First-principles data

According to r2SCAN+D3(BJ), orthorhombic C4H12CdI2N4S4 (#43) has a CBM effective mass of 1.97 m_e. At the LDA level, triclinic PtPdSe2O6 (#2) (uniaxial [001] strain of -2%) shows a CBM effective mass of 1.48 m_e. According to PBEsol, monoclinic InK4BrCl4 (#8) (under biaxial strain of -2.4% in the (001) plane) (remark: doubtful) has a CBM effective mass of 0.57 m_e. According to HISS+SOC, C10H12P2O4 (P-1) has a CBM effective mass of 1.38 m_e. At the rev-vdW-DF2 level, monoclinic HgN6 (#14) (ε_biax = +1.5% in the (100) plane, all other strains zero) (remark: doubtful) shows a CBM effective mass of 6.71 m_e. According to r2SCAN, trigonal NiPt2Hf3Ge3 (#156) has a CBM effective mass of 1.00 m_e. At the LDA level, Cs2MnF6 (P-3m1) (remark: doubtful) shows a CBM effective mass of 7.06 m_e. According to PBEsol, orthorhombic lanthana (La2O3) (#62) (under biaxial strain of -0.5% in the (100) plane) has a CBM effective mass of 0.79 m_e. At the SCAN level, tetragonal Al2CuAgS4 (#121) (under biaxial strain of +1.5% in the (001) plane) shows a CBM effective mass of 0.24 m_e. At the PBEsol level, Cu2Sc2Se2TeS (P1) (remark: doubtful: the gap is so narrow that the bands may be inverted) shows a CBM effective mass of 0.46 m_e. At the r2SCAN level, trigonal bismuth(III) selenide (Bi2Se3) (#159) shows a CBM effective mass of 0.25 m_e. Measurements on Bi2Se3 (trigonal, R-3m) find an electron mass of 0.15 m_e (density-of-states). At the PBEsol+D3(BJ) level, 21H-silicon carbide shows a CBM effective mass of 0.48 m_e. Experimentally, SiC (phase not stated) has an electron mass of 0.6 m_e. According to HSE12s, orthorhombic carbon diselenide (CSe2) (#60) (remark: doubtful) has a CBM effective mass of 1.22 m_e. According to r2SCAN, orthorhombic MnK2S2 (#72) (uniaxial [100] strain of +1.5%) has a CBM effective mass of 3.22 m_e. At the r2SCAN-L level, trigonal NiPt2Zr3Ge3 (#156) shows a CBM effective mass of 1.17 m_e. According to r2SCAN, tetragonal AlIn2ScN4 (#123) has a CBM effective mass of 0.16 m_e. According to MGGAC, triclinic selenium monosulfide (SeS) (#1) (pressurized to 3 GPa) has a CBM effective mass of 0.92 m_e. At the PBEsol level, Ag3P (Pm-3m) shows a CBM effective mass of 0.28 m_e. According to LDA, monoclinic C10H10F6IN2P (#12) has a CBM effective mass of 2.49 m_e. At the WC level, cubic cesium auride (CsAu) (#221) (pressurized to 8 GPa) (remark: doubtful) shows a CBM effective mass of 0.07 m_e. According to MS1, monoclinic C6H6BrN (#11) (pressurized to 3 GPa) has a CBM effective mass of 2.76 m_e. According to PBEsol, tetragonal Li2NaKRb4Te4 (#121) has a CBM effective mass of 0.23 m_e. According to PBEsol, K3NaNb4O12 (Im-3m) has a CBM effective mass of 0.38 m_e. According to r2SCAN, wurtzite magnesium oxide (#186) has a CBM effective mass of 0.36 m_e. According to SCAN, orthorhombic HfBaSe3 (#38) has a CBM effective mass of 0.23 m_e. According to PBEsol, Ba2ScNbO6 (Amm2) has a CBM effective mass of 1.06 m_e. According to TASK, 2H-tungsten diselenide (+2.25% [11-20]/[1-100] shear strain) (remark: doubtful) has a CBM effective mass of 0.55 m_e. At the LDA level, orthorhombic PdCs2Te2 (#71) shows a CBM effective mass of 0.57 m_e. At the GLLB-SC level, CaZn2O3 (P3m1) (at 3 GPa) shows a CBM effective mass of 0.33 m_e. According to PBEsol, rhombohedral BiSr2I (#166) (remark: doubtful) has a CBM effective mass of 0.35 m_e. At the rev-vdW-DF2 level, orthorhombic C2N2Te3 (#62) (under biaxial strain of +2.4% in the (100) plane) shows a CBM effective mass of 0.61 m_e. According to rSCAN, tetragonal Cu2CaGeS4 (#121) (remark: doubtful) has a CBM effective mass of 0.27 m_e.